Simulation summary

MACE-MPA-0 (machine-learned potential) run on Al₄AsP₃ (space group No. 38) finished: average volume per atom = 21.3 Å3/atom
PET-MAD-S 1.6 (machine-learned potential) run on Cd₄Se₃Te (space group No. 215) finished: average volume per atom = 30.4 Å3/atom